Computed values

In(Zn) in FrZnAs [P6_3/mmc] (1 in 8) was studied in DFT-r2SCAN (remark: doubtful), where its net spin magnetic moment per cell equals 0.111 μB and its maximum spin magnetic moment on a single atom equals 0.014 μB. Ge(P) in SrAgP [P6_3/mmc] (1 in 8) was studied in DFT-HSE06 (remark: doubtful: a missing or small moment may come from starting with too little spin, or none), where its net spin magnetic moment per cell equals 0.000 μB and its maximum spin magnetic moment on a single atom equals 0.000 μB. Within DFT (LDA), a neutral S vacancy in CaSO4 [I41/a] (24-atom cell) is found to have a net spin magnetic moment per cell of 2 μB and a maximum spin magnetic moment on a single atom of 0.464 μB. Within DFT (LDA), Lu(Th) in ThFeH6 [R-3m] (1 in 4) is found to have a net spin magnetic moment per cell of 0.999 μB and a maximum spin magnetic moment on a single atom of 0.344 μB. Within r²SCAN+rVV10, Mn(Ga) (next to 4 N) in Ga3N2As [P6_3mc] (1 in 24) (remark: doubtful: the moment doesn't fit the electron count, so bands are partly filled on this k-mesh) is found to have a net spin magnetic moment per cell of 4.762 μB and a maximum spin magnetic moment on a single atom of 4.120 μB. In(Ge) in Y2GeMoO8 [I-4] (1 in 4) was studied in DFT-r2SCAN, where its net spin magnetic moment per cell equals 1 μB and its maximum spin magnetic moment on a single atom equals 0.129 μB. Mg(Tl) in AgTl2CrCl6 [C2/m] (1 in 8) was studied in DFT-PBEsol, where its net spin magnetic moment per cell equals 13 μB and its maximum spin magnetic moment on a single atom equals 2.981 μB. Si(N) (6-fold site) in ZnHfN2 [P3m1] (1 in 18) was studied in DFT-PBEsol, where its net spin magnetic moment per cell equals 1 μB and its maximum spin magnetic moment on a single atom equals 0.239 μB. Within DFT-r2SCAN, In substituting for Cd in Cd2MnSbO6 [C2/m] (1 in 8) (remark: not the ground state) is found to have a net spin magnetic moment per cell of 17 μB and a maximum spin magnetic moment on a single atom of 3.760 μB. Br(O) in Sr4IrO6 [R-3c] (1 in 24) was studied in MS1, where its net spin magnetic moment per cell equals 3 μB and its maximum spin magnetic moment on a single atom equals 0.632 μB. Within EV93, Co(Ni) in inverse spinel diiron nickel tetraoxide [Imma] (1 in 4) (remark: doubtful: the moment doesn't fit the electron count, so bands are partly filled on this k-mesh) is found to have a net spin magnetic moment per cell of 40.41 μB and a maximum spin magnetic moment on a single atom of 3.984 μB. Within r²SCAN+D3(BJ), Bi(Se) in NaCl-type magnesium selenide (1 in 27) is found to have a net spin magnetic moment per cell of 1 μB and a maximum spin magnetic moment on a single atom of 0.312 μB. Neutral Li(i) in K3CrO8 [I-42m] (24-atom cell) was studied in PBEsol+SOC, where its net spin magnetic moment per cell equals 3 μB, its maximum spin magnetic moment on a single atom equals 1.904 μB and its max. abs. orbital moment on a single atom equals 0.035 μB. Cu(Si) in thortveitite (scandium pyrosilicate) (16.7% Cu) was studied in PBEsol+U, where its net spin magnetic moment per cell equals 3 μB and its maximum spin magnetic moment on a single atom equals 0.996 μB. Cu(Mg) in MgZrN2 [Pnma] (1 in 8) was studied in SCAN+rVV10, where its net spin magnetic moment per cell equals 0.999 μB and its maximum spin magnetic moment on a single atom equals 0.491 μB. Within DFT-PBEsol, P(S) (site 2 of 3) in beta-lanthanum disulphide (1 in 32) (remark: doubtful: the cell isn't fully relaxed) is found to have a net spin magnetic moment per cell of 0.196 μB and a maximum spin magnetic moment on a single atom of 0.057 μB.